{"compound": "orthorhombic Ta₃Ag", "space_group": "Cmmm", "method": "PET-OMat-S (machine-learned potential)", "formation energy [eV per atom]": 0.10}
{"compound": "Ta3CN2", "space_group": "Amm2", "method": "r²SCAN", "lattice constant a [Å]": 2.921, "lattice constant b [Å]": 9.185, "lattice constant c [Å]": 5.196, "density [g/cm³]": 13.88, "mean distance to the nearest neighbour [Å]": 2.091}